{"formula": "trigonal Al₃As₂Sb", "sg": "P3m1", "case": "V_Sb⁰ center (site 2 of 2), 36-atom cell, from the pure elements", "xc": "RPBE+D3", "remark": "doubtful: it includes the strain energy of another functional's geometry", "ΔEf [eV]": 3.1}